crystal; space group; system; theory; remark; result
Ni2InO4; I41/amd; H substituting for O, 1 in 16; r2SCAN-L; -; "near-Fermi-level density of states (DOS, window half-width ≈ 0.4 eV) 0.320 states/eV per atom; spin polarization near E_F 97.65 %; net spin magnetic moment per cell 13 μB; maximum atom-resolved spin moment 1.394 μB"
MgNbIrNi; F-43m; -; DFT-HSE06; -; near-Fermi-level density of states (DOS, window half-width ≈ 0.4 eV) 0.622 states/eV per atom
Ta2Se; P4/nmm; -; rVV10; -; near-Fermi-level density of states (DOS, window half-width ≈ 0.4 eV) 0.617 states/eV per atom
Hf3TiN4; C2/m; oxygen substituting for nitrogen (ON) (site 1 of 5), 1 in every 24 substituted; BEEF-vdW; -; near-Fermi-level density of states (DOS, window half-width ≈ 0.4 eV) 0.375 states/eV per atom
D022 VAl3; I4/mmm; -; vdW-DF-cx; -; near-Fermi-level density of states (DOS, window half-width ≈ 0.4 eV) 0.291 states/eV per atom
Ni3Sn-type Ti3In; -; sodium substituting for titanium (NaTi), 8.33% Na doping; DFT-PBEsol; -; near-Fermi-level density of states (DOS, window half-width ≈ 0.4 eV) 1.260 states/eV per atom
MoPt3Ni3; P63/m; -; HSE12s; -; near-Fermi-level density of states (DOS, window half-width ≈ 0.4 eV) 0.541 states/eV per atom
ZrCu5Al7; C2; neutral aluminum-site vacancy (VAl) (next to 5 Al, 5 Cu and 2 Zr), 26-site supercell; DFT-HSE06; -; near-Fermi-level density of states (DOS, window half-width ≈ 0.4 eV) 0.240 states/eV per atom
MgAu8Ga2; P-1; neutral magnesium-on-gallium antisite defect (MgGa), 33-site supercell; DFT-PBEsol; -; near-Fermi-level density of states (DOS, window half-width ≈ 0.4 eV) 0.251 states/eV per atom
V6MoAl; Pm-3; -; mBEEF; -; near-Fermi-level density of states (DOS, window half-width ≈ 0.4 eV) 1.033 states/eV per atom
fcc Ag; -; -; r2SCAN+SOC; doubtful; near-Fermi-level density of states (DOS, window half-width ≈ 0.4 eV) 0.285 states/eV per atom
Ca2Cu6P5; I4/mmm; neutral phosphorus-site vacancy (VP) (site 3 of 3), 26-site supercell; DFT-PBEsol; -; near-Fermi-level density of states (DOS, window half-width ≈ 0.4 eV) 0.238 states/eV per atom